| Compound | Symmetry | System | Theory | Remark | Formation energy [eV] |
|---|---|---|---|---|---|
| Nb3MoS7Se | R3m | neutral S vacancy (site 1 of 7), 36-atom cell, from the pure elements | SevenNet-0 (machine-learned potential) | doubtful: it includes the strain energy of another functional's geometry | 2.55 |